Simulation summary

[DFT (r2SCAN)] cubic Mg5La3 (#229): interband ε_2 at 3 eV = 7.7, interband ε_2 at 5 eV = 6.8
[DFT (r2SCAN)] tetragonal RhBa2N2 (#139): interband ε_2 at 3 eV = 8.2, interband ε_2 at 5 eV = 3.4
[DFT (r2SCAN)] NbMnNi6 (P4/mmm): interband ε_2 at 3 eV = 21, interband ε_2 at 5 eV = 7.1
[DFT (r2SCAN)] cubic RuV3 (#225): interband ε_2 at 3 eV = 26, interband ε_2 at 5 eV = 12
[DFT (r2SCAN)] hexagonal MoNbSi (#189): interband ε_2 at 0.5 eV = 35, interband ε_2 at 0.75 eV = 34, interband ε_2 at 1 eV = 30, interband ε_2 at 1.25 eV = 26, interband ε_2 at 1.5 eV = 30, interband ε_2 at 2 eV = 34
[DFT (r2SCAN)] tetragonal In3Sc2Sr (#123): interband ε_2 at 3 eV = 11, interband ε_2 at 5 eV = 7.9
[DFT (r2SCAN)] Nb2PtBe2 (P4/mbm): interband ε_2 at 0.5 eV = 53, interband ε_2 at 0.75 eV = 44, interband ε_2 at 1 eV = 33, interband ε_2 at 1.25 eV = 31, interband ε_2 at 1.5 eV = 29, interband ε_2 at 2 eV = 28
[DFT (r2SCAN)] monoclinic Cu3ScGe2 (#12): interband ε_2 at 3 eV = 14, interband ε_2 at 5 eV = 8.8
[DFT (r2SCAN)] Zr2NbB6 (P6/mmm): interband ε_2 at 3 eV = 14, interband ε_2 at 5 eV = 9.5
[r2SCAN+rVV10] monoclinic Bi3Sn2Ca2 (#12): interband ε_2 at 0.5 eV = 28, interband ε_2 at 0.75 eV = 19, interband ε_2 at 1 eV = 18, interband ε_2 at 1.25 eV = 17, interband ε_2 at 1.5 eV = 24, interband ε_2 at 2 eV = 23
[DFT (r2SCAN)] tetragonal Pd2HoSi2 (#139): interband ε_2 at 3 eV = 7.5, interband ε_2 at 5 eV = 7.1
[DFT (r2SCAN)] cubic Sc3SiC (#221): interband ε_2 at 0.5 eV = 0.00, interband ε_2 at 0.75 eV = 0.19, interband ε_2 at 1 eV = 3.5, interband ε_2 at 1.25 eV = 21, interband ε_2 at 1.5 eV = 19, interband ε_2 at 2 eV = 16